First-principles data

According to G0W0@ωB97X-D3(BJ)//ωB97X-D3(BJ), gaseous TaF4(OiPr) (name: tetrafluoro(isopropoxo)tantalum) (remark: not checked against measurements) has a negative of the energy of occupied level 7 relative to vacuum, counted from the highest, degenerate levels grouped of 14.7 eV, a negative of the energy of occupied level 8 relative to vacuum, counted from the highest, degenerate levels grouped of 14.9 eV, a negative of the energy of occupied level 9 relative to vacuum, counted from the highest, degenerate levels grouped of 15.1 eV, a negative of the energy of occupied level 10 relative to vacuum, counted from the highest, degenerate levels grouped of 15.5 eV, a negative of the energy of occupied level 11 relative to vacuum, counted from the highest, degenerate levels grouped of 15.7 eV and a negative of the energy of occupied level 12 relative to vacuum, counted from the highest, degenerate levels grouped of 16.2 eV.
At the r2SCAN level, B$_\text{i}$ diffusion in NTa in P$\bar{6}$2m (at rest B takes a site of N and pushes that atom out, at the highest saddle for diffusion in three dimensions, B next to 1 N, host N displaced off the lattice sites) (remark: rough, from a coarse k-mesh) shows an Ω$_{rel}$ of 11.4 Å³.
According to HSE06 on r²SCAN+rVV10 geometries, a free-standing (001) film of 3 cation layers cut from polar orthorhombic (Pca21) ZrO2 (polar axis c, bare) (remark: not checked against measurements) has a bulk energy of the parent phase with respect to monoclinic P21/c bulk of 62.7 meV per cation.
According to binary-encounter-Bethe (BEB) theory on G0W0 levels//ωB97X-D3(BJ), gaseous AlCl2(OSiMe3) (name: dichloro(trimethylsiloxo)aluminium) (remark: not checked against measurements) has an electron kinetic energy at the ionisation cross-section peak (E$_{peak}$) of 71 eV.
According to optB88-vdW//rev-vdW-DF2, loss of one H atom from adsorbed CH$_{2}$CH$_{2}$NCH$_{2}$ to the surface, forming CH$_{2}$CHNCH$_{2}$* and H*, on Al-terminated Ni$_{2}$Al$_{3}$(10$\bar{1}$1) (remark: not checked against measurements) has a surface reaction energy ΔE, each adsorbate in its own cell of -0.34 eV.
At the r²SCAN-D4/SMD//B3LYP-D4 with no outer waters level, Pt(OH)$_{4}$(H$_{2}$O)$_{2}$ + C$_{2}$H$_{8}$N$_{2}$ = Pt(C$_{2}$H$_{8}$N$_{2}$)(OH)$_{4}$ + 2 H$_{2}$O (aqueous) (ligand, in any protonation state: ethylenediamine) (remark: not checked against measurements, and ωB97M-V/SMD's mean absolute error on binding constants is 9.3 log units) shows a common logarithm of the reaction equilibrium constant at 25 °C of 29.2.
According to HSE06, a Ge vacancy near the interface of SiO2 on Ge(001) (4.9 Å into the Ge from interface 1, at a site bonded to 4 Ge) (remark: one site in one model; one charge is only metastable; not converged with the cell's size; this method missed its lab check) has a vertical (Franck–Condon) transition level from charge state +1 to 0, above E$_{V}$ of Ge of -0.14 eV, a lattice relaxation energy following the vertical +1 → 0 transition of 0.20 eV and a total mass-weighted displacement, +1/0 of 4.3 amu^½ Å.
According to HSE06, N on O's site next to a vacancy of In in bixbyite In2O3 in Ia-3 (on the In site with 6 O neighbours at a mean 2.19 Å, net spin 1 μB at charge +3 and 0 μB at charge +2) (remark: it has rearranged away from the named sites; one charge is never the lowest (negative U); the same atoms are lower as another defect; the host also self-traps holes; such energies were too low in their lab check) has a Franck-Condon photoionization energy for hole release from charge +3 of 1.35 eV.
According to r²SCAN+rVV10, a Si atom (bonded to 3 C and Cl) of intact adsorbed SiMe3Cl on clean Ta(110) (coverage 0.81 per nm²) (remark: at best metastable, as a reacted form is lower) has a shortest Si–C bond length of 1.84 Å, a maximum bond distance r$_{max}$(Si–C) of 1.85 Å, a silicon–chlorine bond length of 2.25 Å and a Δz above the uppermost heavy atom of the adsorbate-free surface of 4.0 Å.
According to ωB97M-V/SMD//B3LYP-D4, the TS3 structure for aqueous F⁻ cleavage of the Zr-O bond of the ZrO$_{2}$ cluster model Zr(OH)F$_{2}$-OZr(OH)$_{3}$ (3 further explicit waters, etchant at 1 mol/L, a path on which the metal first binds the new group; at this point: Zr-O breaks) has a bond order (Wiberg) of the Zr–O linkage to the departing fragment of 0.05, an IAO charge on the central Zr atom of 1.88 e and an intrinsic atomic orbital (IAO) charge of the departing oxygen of -0.89 e.
At the r²SCAN+rVV10//rev-vdW-DF2 level, hydrogen loss from adsorbed SiH$_{3}$CH$_{3}$ (SiH$_{3}$CH$_{3}$* → SiH$_{2}$CH$_{3}$* + H*) on the Si-terminated C54-TiSi$_{2}$(111) slab carrying 1.7 preadsorbed C$_{6}$H$_{6}$/nm² (1.82 nm² cell) (remark: the same calculation in rev-vdW-DF2 missed its lab check on clean surfaces' barriers; any barrier to entering the layer is left out) shows an E$_{TS}$ − E(gas-phase reactant) of -0.43 eV.
At the r²SCAN molecular dynamics level, the Al knock-on in AlF$_{3}$ (α-AlF3 structure, bonded to 6 F, 176-atom cell at 0 K, kicked along [1 -0.81 -0.19 0.09], 38° from pointing at a bonded neighbour, on a line that passes 1.0 Å from the F atom 3.4 Å ahead, one trajectory after a recoil of 42.8 eV) shows a recoil atom displacement after 36.14 fs of 3.35 Å, a recoil atom displacement after 55.73 fs of 3.34 Å, a recoil atom displacement after 82.18 fs of 3.65 Å, a recoil atom displacement after 120.06 fs of 3.64 Å, a recoil atom displacement after 182.13 fs of 3.17 Å and a recoil atom displacement after 269.69 fs of 1.58 Å.